Computed values

[r2SCAN] Au substituting for Si at the Σ5 (310)[001] symmetric tilt grain boundary in diamond-cubic Si, substituting for Si 1.0 Å from the boundary plane, charge 0, one solute atom per 0.94 nm² (remark: not checked against measurements): segregation energy from a substitutional site in bulk Si (negative if bound) = -0.25 eV